transition-state theory on PBEsol run on isolated Cu adatom at an W-alloyed B-type step edge on Cu(111) (W in alternate edge sites) (remark: the same calculation in r2SCAN+rVV10 missed its lab check on barriers; the added element's arrangement is assumed; only a scale, as the barrier is under 3 kT) finished: terrace hopping rate per path at 25 °C = 3.1e+11 s⁻¹, terrace hopping rate per path at 100 °C = 4.4e+11 s⁻¹, terrace hopping rate per path at 250 °C = 6.8e+11 s⁻¹, terrace hopping rate per path at 400 °C = 8.6e+11 s⁻¹
transition-state theory on r2SCAN+rVV10 with PBEsol's prefactor run on single Rh adatom at an A-type step on Rh(111) with Mn in every other edge site (remark: this method missed its lab check on barriers; the adatom is metastable, as it's lower once it enters or rearranges the surface; the added element's arrangement is assumed) finished: terrace hopping rate per path at 25 °C = 4.6e+08 s⁻¹, terrace hopping rate per path at 100 °C = 2.5e+09 s⁻¹, terrace hopping rate per path at 250 °C = 1.7e+10 s⁻¹, terrace hopping rate per path at 400 °C = 5.1e+10 s⁻¹